First-principles data

AuCu5Sn6 (space group P-3m1) by PET-MAD-S 1.6 (machine-learned potential) => G_VRH 28.55 GPa, E_VRH 76.89 GPa, C11 112.6 GPa, C12 79.08 GPa, C13 53.90 GPa, C33 153.9 GPa
ordered Ga0.25In0.75Sb0.125As0.875 (space group #38) by PET-OMat-S+D3(BJ) (machine-learned potential) => G_VRH 26.17 GPa, E_VRH 67.62 GPa, highest Gamma-point phonon wavenumber of the calculated cell 235.8 cm⁻¹, GaIn3As4–GaIn3Sb4 mixing energy (Pmm2 endmembers as reference) 3.203 meV atom⁻¹
ordered BeSi0.25Ge0.75AsP (space group #8) by SevenNet-0 (machine-learned potential) => G_VRH 23.07 GPa, E_VRH 62.19 GPa, highest Gamma-point phonon wavenumber of the calculated cell 489.6 cm⁻¹
FeNiSe2 (space group P-3m1) by MACE-MPA-0 (machine-learned potential) => G_VRH 19.38 GPa, E_VRH 52.70 GPa, C11 100.0 GPa, C12 63.27 GPa, C13 37.19 GPa, C33 93.66 GPa